DFT results

crystal, symmetry, case, method, result
ordered Sb₂Se₂.₅S₀.₅, "R3m, No. 160", "temperature: 600, bands: hse06, carriers: holes, doping: 19", "AMSET without the carriers' screening of phonons (r²SCAN's bands fitted to HSE06's, with spin-orbit coupling)", Seebeck coefficient with 10¹⁹ holes per cm³ at 600 K by AMSET 307 μV/K; peak power factor with holes at 600 K by AMSET 10.4 μW/(cm K²); peak power factor with holes at 600 K by AMSET along the best axis 11.7 μW/(cm K²); ratio of the best axis's peak power factor with holes at 600 K by AMSET to the worst axis's at that doping 1.5; peak figure of merit with holes at 600 K for an assumed lattice 0.38
HgP₂, "Pna2₁, No. 33", "temperature: 600, bands: hse06, carriers: holes, doping: 19", "AMSET without the carriers' screening of phonons (r²SCAN's bands fitted to HSE06's, with spin-orbit coupling)", Seebeck coefficient with 10¹⁹ holes per cm³ at 600 K by AMSET 440 μV/K; peak power factor with holes at 600 K by AMSET 23.1 μW/(cm K²); peak power factor with holes at 600 K by AMSET along the best axis 30.1 μW/(cm K²); ratio of the best axis's peak power factor with holes at 600 K by AMSET to the worst axis's at that doping 2.5; peak figure of merit with holes at 600 K for an assumed lattice 0.83
LuSbTe₃, "R-3m, No. 166", "temperature: 600, bands: hse06, carriers: holes, doping: 19", "AMSET without the carriers' screening of phonons (r²SCAN's bands fitted to HSE06's, with spin-orbit coupling)", Seebeck coefficient with 10¹⁹ holes per cm³ at 600 K by AMSET 391 μV/K; peak power factor with holes at 600 K by AMSET 9.6 μW/(cm K²); peak power factor with holes at 600 K by AMSET along the best axis 14.4 μW/(cm K²); ratio of the best axis's peak power factor with holes at 600 K by AMSET to the worst axis's at that doping 39.9; peak figure of merit with holes at 600 K for an assumed lattice 0.45
tetragonal cuprous sulfide, -, "temperature: 600, bands: hse06, carriers: holes, doping: 19", "AMSET without the carriers' screening of phonons (r²SCAN's bands fitted to HSE06's, with spin-orbit coupling)", Seebeck coefficient with 10¹⁹ holes per cm³ at 600 K by AMSET 570 μV/K; peak power factor with holes at 600 K by AMSET 37.4 μW/(cm K²); peak power factor with holes at 600 K by AMSET along the best axis 53.0 μW/(cm K²); ratio of the best axis's peak power factor with holes at 600 K by AMSET to the worst axis's at that doping 6.6; peak figure of merit with holes at 600 K for an assumed lattice 1.20
In₄S₃, "Cmc2₁, No. 36", "temperature: 600, bands: hse06, carriers: holes, doping: 19", "AMSET without the carriers' screening of phonons (r²SCAN's bands fitted to HSE06's, with spin-orbit coupling)", Seebeck coefficient with 10¹⁹ holes per cm³ at 600 K by AMSET 325 μV/K; peak power factor with holes at 600 K by AMSET 6.6 μW/(cm K²); peak power factor with holes at 600 K by AMSET along the best axis 11.7 μW/(cm K²); ratio of the best axis's peak power factor with holes at 600 K by AMSET to the worst axis's at that doping 10.8; peak figure of merit with holes at 600 K for an assumed lattice 0.26
ZnTl₂SiTe₄, "I-42m, No. 121", "temperature: 600, bands: hse06, carriers: holes, doping: 19", "AMSET without the carriers' screening of phonons (r²SCAN's bands fitted to HSE06's, with spin-orbit coupling)", Seebeck coefficient with 10¹⁹ holes per cm³ at 600 K by AMSET 398 μV/K; peak power factor with holes at 600 K by AMSET 4.6 μW/(cm K²); peak power factor with holes at 600 K by AMSET along the best axis 11.1 μW/(cm K²); ratio of the best axis's peak power factor with holes at 600 K by AMSET to the worst axis's at that doping 4.5; peak figure of merit with holes at 600 K for an assumed lattice 0.22
ZnSnAsP, I212121, -, "AMSET without the carriers' screening of phonons (r²SCAN's bands fitted to HSE06's, with spin-orbit coupling)", Seebeck coefficient with 10¹⁹ holes per cm³ at 600 K by AMSET 377 μV/K; rate at which polar phonons scatter holes in the pure crystal at 600 K 31.3 per ps; share of polar phonons in the pure crystal's scattering of holes at 600 K 89 %; conductivity with 10¹⁹ holes per cm³ at 600 K by AMSET 119 S/cm
ThPbTe₃, "Fddd, No. 70", "temperature: 600, bands: hse06, carriers: holes, doping: 19", "AMSET without the carriers' screening of phonons (r²SCAN's bands fitted to HSE06's, with spin-orbit coupling)", Seebeck coefficient with 10¹⁹ holes per cm³ at 600 K by AMSET 509 μV/K; peak power factor with holes at 600 K by AMSET 3.3 μW/(cm K²); peak power factor with holes at 600 K by AMSET along the best axis 3.8 μW/(cm K²); ratio of the best axis's peak power factor with holes at 600 K by AMSET to the worst axis's at that doping 1.6; peak figure of merit with holes at 600 K for an assumed lattice 0.18
ZnCd₂HgSb₄, "P2₁, No. 4", "temperature: 600, bands: hse06, carriers: holes, doping: 19", "AMSET without the carriers' screening of phonons (r²SCAN's bands fitted to HSE06's, with spin-orbit coupling)", Seebeck coefficient with 10¹⁹ holes per cm³ at 600 K by AMSET 258 μV/K; peak power factor with holes at 600 K by AMSET 24.7 μW/(cm K²); peak power factor with holes at 600 K by AMSET along the best axis 38.4 μW/(cm K²); ratio of the best axis's peak power factor with holes at 600 K by AMSET to the worst axis's at that doping 2.2; peak figure of merit with holes at 600 K for an assumed lattice 0.79
TiHgCu₂Se₄, "P-42m, No. 111", "temperature: 600, bands: hse06, carriers: holes, doping: 19", "AMSET without the carriers' screening of phonons (r²SCAN's bands fitted to HSE06's, with spin-orbit coupling)", Seebeck coefficient with 10¹⁹ holes per cm³ at 600 K by AMSET 442 μV/K; peak power factor with holes at 600 K by AMSET 14.6 μW/(cm K²); peak power factor with holes at 600 K by AMSET along the best axis 15.2 μW/(cm K²); ratio of the best axis's peak power factor with holes at 600 K by AMSET to the worst axis's at that doping 1.1; peak figure of merit with holes at 600 K for an assumed lattice 0.58
Te₈S, "C2, No. 5", "temperature: 600, bands: hse06, carriers: holes, doping: 19", "AMSET without the carriers' screening of phonons (r²SCAN's bands fitted to HSE06's, with spin-orbit coupling)", Seebeck coefficient with 10¹⁹ holes per cm³ at 600 K by AMSET 343 μV/K
ordered Mg₀.₅Zn₀.₅Sb, "Pca2₁, No. 29", "temperature: 600, bands: hse06, carriers: holes, doping: 19", "AMSET without the carriers' screening of phonons (r²SCAN's bands fitted to HSE06's, with spin-orbit coupling)", Seebeck coefficient with 10¹⁹ holes per cm³ at 600 K by AMSET 263 μV/K; peak power factor with holes at 600 K by AMSET 13.0 μW/(cm K²); peak power factor with holes at 600 K by AMSET along the best axis 15.9 μW/(cm K²); ratio of the best axis's peak power factor with holes at 600 K by AMSET to the worst axis's at that doping 1.6; peak figure of merit with holes at 600 K for an assumed lattice 0.46
CdSbAs, "I2₁2₁2₁, No. 24", "temperature: 600, bands: hse06, carriers: holes, doping: 19", "AMSET without the carriers' screening of phonons (r²SCAN's bands fitted to HSE06's, with spin-orbit coupling)", Seebeck coefficient with 10¹⁹ holes per cm³ at 600 K by AMSET 264 μV/K; peak power factor with holes at 600 K by AMSET 17.8 μW/(cm K²); peak power factor with holes at 600 K by AMSET along the best axis 21.3 μW/(cm K²); ratio of the best axis's peak power factor with holes at 600 K by AMSET to the worst axis's at that doping 1.3; peak figure of merit with holes at 600 K for an assumed lattice 0.47
ordered ZnSb₀.₅As₀.₅, "Pca2₁, No. 29", "temperature: 600, bands: hse06, carriers: holes, doping: 19", "AMSET without the carriers' screening of phonons (r²SCAN's bands fitted to HSE06's, with spin-orbit coupling)", Seebeck coefficient with 10¹⁹ holes per cm³ at 600 K by AMSET 233 μV/K; peak power factor with holes at 600 K by AMSET 17.1 μW/(cm K²); peak power factor with holes at 600 K by AMSET along the best axis 26.5 μW/(cm K²); ratio of the best axis's peak power factor with holes at 600 K by AMSET to the worst axis's at that doping 2.2; peak figure of merit with holes at 600 K for an assumed lattice 0.65
stannite-type HgCu₂SiTe₄, -, "temperature: 600, bands: hse06, carriers: holes, doping: 19", "AMSET without the carriers' screening of phonons (r²SCAN's bands fitted to HSE06's, with spin-orbit coupling)", Seebeck coefficient with 10¹⁹ holes per cm³ at 600 K by AMSET 352 μV/K; peak power factor with holes at 600 K by AMSET 24.9 μW/(cm K²); peak power factor with holes at 600 K by AMSET along the best axis 25.7 μW/(cm K²); ratio of the best axis's peak power factor with holes at 600 K by AMSET to the worst axis's at that doping 1.1; peak figure of merit with holes at 600 K for an assumed lattice 0.83
SnZnAg₂Te₄, "I-4, No. 82", "temperature: 600, bands: hse06, carriers: holes, doping: 19", "AMSET without the carriers' screening of phonons (r²SCAN's bands fitted to HSE06's, with spin-orbit coupling)", Seebeck coefficient with 10¹⁹ holes per cm³ at 600 K by AMSET 350 μV/K
ordered GeSe₀.₇₅S₀.₂₅, "R3m, No. 160", "temperature: 600, bands: hse06, carriers: holes, doping: 19", "AMSET without the carriers' screening of phonons (r²SCAN's bands fitted to HSE06's, with spin-orbit coupling)", Seebeck coefficient with 10¹⁹ holes per cm³ at 600 K by AMSET 55 μV/K; peak power factor with holes at 600 K by AMSET 25.0 μW/(cm K²); peak power factor with holes at 600 K by AMSET along the best axis 38.2 μW/(cm K²); ratio of the best axis's peak power factor with holes at 600 K by AMSET to the worst axis's at that doping 158.2; peak figure of merit with holes at 600 K for an assumed lattice 0.82
ScAsTe₃, "Pnma, No. 62", "temperature: 600, bands: hse06, carriers: holes, doping: 19", "AMSET without the carriers' screening of phonons (r²SCAN's bands fitted to HSE06's, with spin-orbit coupling)", Seebeck coefficient with 10¹⁹ holes per cm³ at 600 K by AMSET 380 μV/K; peak power factor with holes at 600 K by AMSET 9.1 μW/(cm K²); peak power factor with holes at 600 K by AMSET along the best axis 34.3 μW/(cm K²); ratio of the best axis's peak power factor with holes at 600 K by AMSET to the worst axis's at that doping 1000; peak figure of merit with holes at 600 K for an assumed lattice 0.32
Au₂BaS₂, "I4₁/amd, No. 141", "temperature: 600, bands: hse06, carriers: holes, doping: 19", "AMSET without the carriers' screening of phonons (r²SCAN's bands fitted to HSE06's, with spin-orbit coupling)", Seebeck coefficient with 10¹⁹ holes per cm³ at 600 K by AMSET 463 μV/K; peak power factor with holes at 600 K by AMSET 6.2 μW/(cm K²); peak power factor with holes at 600 K by AMSET along the best axis 9.0 μW/(cm K²); ratio of the best axis's peak power factor with holes at 600 K by AMSET to the worst axis's at that doping 17.6; peak figure of merit with holes at 600 K for an assumed lattice 0.31
MgTe9, C2, "temperature: 600, bands: hse06, carriers: holes, doping: 19", "AMSET without the carriers' screening of phonons (r²SCAN's bands fitted to HSE06's, with spin-orbit coupling)", Seebeck coefficient with 10¹⁹ holes per cm³ at 600 K by AMSET 318 μV/K; peak power factor with holes at 600 K by AMSET 6.2 μW/(cm K²); peak power factor with holes at 600 K by AMSET along the best axis 7.7 μW/(cm K²); ratio of the best axis's peak power factor with holes at 600 K by AMSET to the worst axis's at that doping 2.2; peak figure of merit with holes at 600 K for an assumed lattice 0.32
tetragonal cesium azide, -, "temperature: 600, bands: hse06, carriers: holes, doping: 19", "AMSET without the carriers' screening of phonons (r²SCAN's bands fitted to HSE06's, with spin-orbit coupling)", Seebeck coefficient with 10¹⁹ holes per cm³ at 600 K by AMSET 673 μV/K; peak power factor with holes at 600 K by AMSET 0.9 μW/(cm K²); peak power factor with holes at 600 K by AMSET along the best axis 0.9 μW/(cm K²); ratio of the best axis's peak power factor with holes at 600 K by AMSET to the worst axis's at that doping 1.4; peak figure of merit with holes at 600 K for an assumed lattice 0.05
Al₂PbTe₄, "Pccn, No. 56", "temperature: 600, bands: hse06, carriers: holes, doping: 19", "AMSET without the carriers' screening of phonons (r²SCAN's bands fitted to HSE06's, with spin-orbit coupling)", Seebeck coefficient with 10¹⁹ holes per cm³ at 600 K by AMSET 483 μV/K; peak power factor with holes at 600 K by AMSET 2.3 μW/(cm K²); peak power factor with holes at 600 K by AMSET along the best axis 3.2 μW/(cm K²); ratio of the best axis's peak power factor with holes at 600 K by AMSET to the worst axis's at that doping 3.3; peak figure of merit with holes at 600 K for an assumed lattice 0.13
In4Ga3N7, P31, "temperature: 600, bands: hse06, carriers: holes, doping: 19", "AMSET without the carriers' screening of phonons (r²SCAN's bands fitted to HSE06's, with spin-orbit coupling)", Seebeck coefficient with 10¹⁹ holes per cm³ at 600 K by AMSET 480 μV/K; peak power factor with holes at 600 K by AMSET 19.9 μW/(cm K²); peak power factor with holes at 600 K by AMSET along the best axis 22.4 μW/(cm K²); ratio of the best axis's peak power factor with holes at 600 K by AMSET to the worst axis's at that doping 1.2; peak figure of merit with holes at 600 K for an assumed lattice 0.85
CdSb2, Pna21, -, "AMSET without the carriers' screening of phonons (r²SCAN's bands fitted to HSE06's, with spin-orbit coupling)", Seebeck coefficient with 10¹⁹ holes per cm³ at 600 K by AMSET 385 μV/K; rate at which polar phonons scatter holes in the pure crystal at 600 K 40.4 per ps